At the DFT (r2SCAN) level, Hf8Co3Cu (C222) shows a mean atomic volume of 18 Å3/atom. At the DFT (r2SCAN) level, RbVO2(IO3)2 (P-1) shows a formation energy of -1.2 eV/atom. At the DFT (r2SCAN) level, AgCu2TaS4 (I-42m) shows a calculated minimum vertical gap between the valence and conduction bands of 0.87 eV and a calculated energy gap including spin-orbit interaction of 0.76 eV. According to r2SCAN+U, Na2NiV2O4F6·2H2O (P21/c) has a J_s of 0.11 T.